K2Cu2NpSe4 [C2/m] was studied in r2SCAN+rVV10 shifted to the HSE06 gap, where its long-wavelength refractive index equals 2.59, its clamped-ion dielectric permittivity ε(∞) equals 6.72, its RI at 589 nm equals 2.97, its birefringence Δn at long wavelengths equals 0.437, its birefringence (λ = 589 nm) equals 0.845 and its photon energy hν at the 1 per micron onset of direct absorption equals 1.50 eV.
ZnF2·4H2O [Pca21] was studied in r2SCAN+rVV10 shifted to the HSE06 gap, where its long-wavelength refractive index equals 1.45, its clamped-ion dielectric permittivity ε(∞) equals 2.11, its RI at 589 nm equals 1.46, its birefringence Δn at long wavelengths equals 0.019, its birefringence (λ = 589 nm) equals 0.019 and its reciprocal dispersive power equals 95. In experiments on ZnF2(H2O)4 (phase not stated), the refractive index is 1.47 (at 589 nm, greatest principal value).
Bi4In9Ga3S24 [Pm] was studied in r2SCAN+rVV10 shifted to the HSE06 gap, where its long-wavelength refractive index equals 2.70, its clamped-ion dielectric permittivity ε(∞) equals 7.31, its RI at 589 nm equals 2.93, its birefringence Δn at long wavelengths equals 0.079, its birefringence (λ = 589 nm) equals 0.096 and its photon energy hν at the 1 per micron onset of direct absorption equals 2.97 eV.
C14H19NO5S [P21] was studied in r2SCAN+rVV10 shifted to the HSE06 gap, where its long-wavelength refractive index equals 1.64, its clamped-ion dielectric permittivity ε(∞) equals 2.68, its RI at 589 nm equals 1.66, its birefringence Δn at long wavelengths equals 0.104, its birefringence (λ = 589 nm) equals 0.115 and its reciprocal dispersive power equals 39.